DFT results

DFT (r2SCAN) run on Ni5Pd7 (C2/m), (20-1) face finished: surface energy σ = 1.7 J m-2
DFT (r2SCAN) run on SrIBr (P-3m1), (0001) face finished: surface energy σ = 0.0 J m-2
DFT (r2SCAN) run on Ag35Se (P-6m2), (20-21) surface finished: surface energy σ = 0.9 J m-2
DFT (r2SCAN) run on PdGa5Al3O14 (Cm), (001) face finished: surface energy σ = 1.5 J m-2
r²SCAN+rVV10 run on GdSb8(BF3)2(BF4)5F38 (Cm), (201) surface (remark: perhaps lowered by a distortion) finished: surface energy σ = 0.2 J m-2
DFT-PBEsol run on Ni2Sn (P63/mmc), (10-10) surface, no spin (remark: perhaps lowered by a distortion) finished: surface energy σ = 1.4 J m-2
DFT (r2SCAN) run on HfZn (R-3m), (01-12) surface finished: surface energy σ = 1.9 J m-2
DFT (r2SCAN) run on NaAgMgZnGa2S6 (C2), (101) face finished: surface energy σ = 0.5 J m-2
DFT (r2SCAN) run on Pb2RuI6 (P-31m), (0001) face finished: surface energy σ = 0.0 J m-2
DFT (r2SCAN) run on Ni6SnSb (Pmm2), (001) surface, no spin finished: surface energy σ = 1.3 J m-2
DFT (r2SCAN) run on ZnPSe2S (P-1), (101) surface finished: surface energy σ = 0.1 J m-2
DFT (r2SCAN) run on MnFe4Si3 (Amm2), (001) face finished: surface energy σ = 2.0 J m-2
r²SCAN+U+rVV10 run on α-NaFeO2 (R-3m), (10-14) surface finished: surface energy σ = 0.9 J m-2
DFT (r2SCAN) run on Pt3GaGe5 (Pmn21), (001) surface finished: surface energy σ = 1.1 J m-2
DFT (r2SCAN) run on Fe5Al8 (I-43m), (110) face finished: surface energy σ = 1.5 J m-2
DFT (r2SCAN) run on Ag16AuTa15O48 (R-3), (11-20) face (remark: may be polar) finished: surface energy σ = 1.2 J m-2
DFT (r2SCAN) run on Hf6N (Pmma), (100) face finished: surface energy σ = 2.1 J m-2
DFT (r2SCAN) run on Sr2Cu2ZrSe5 (C2/m), (10-1) face finished: surface energy σ = 0.3 J m-2
DFT (r2SCAN) run on La2BeGeO6 (Fm-3m), (111) face finished: surface energy σ = 0.9 J m-2
r²SCAN+rVV10 run on KPb12MoS14 (R-3), (3-1-24) face finished: surface energy σ = 0.4 J m-2
r²SCAN+rVV10 run on Cs2SiF6 (Fm-3m), (111) face finished: surface energy σ = 0.2 J m-2
DFT-PBEsol run on Hf4CuAu3 (Pmm2), (100) face finished: surface energy σ = 1.8 J m-2
DFT (r2SCAN) run on ScMg3 (I-43m), (111) face finished: surface energy σ = 0.8 J m-2
DFT (r2SCAN) run on ScIr3Ga2 (Cmmm), (111) surface finished: surface energy σ = 1.8 J m-2
r²SCAN+rVV10 run on LiCu2TaTe4 (P-42m), (001) face (remark: may be polar) finished: surface energy σ = 0.5 J m-2
DFT (r2SCAN) run on Cu2InAlSe3S (P1), (01-1) surface finished: surface energy σ = 0.5 J m-2
DFT (r2SCAN) run on Li23N8H (P3m1), (0001) face (remark: may be polar) finished: surface energy σ = 0.8 J m-2
DFT (r2SCAN) run on SrCaZn2O4 (P2_1/m), (10-1) face finished: surface energy σ = 1.0 J m-2
DFT (r2SCAN) run on Ta2FeRu3Al2 (P-4m2), (101) surface, no spin (remark: may be polar) finished: surface energy σ = 3.5 J m-2
optB86b-vdW run on AgBi (Pmma), (001) face finished: surface energy σ = 0.4 J m-2
DFT (r2SCAN) run on AgHfTi2S6 (P-31m), (0001) face finished: surface energy σ = 0.3 J m-2
DFT (r2SCAN) run on VNi2Be (P4/mmm), (101) face, without spin polarization finished: surface energy σ = 2.9 J m-2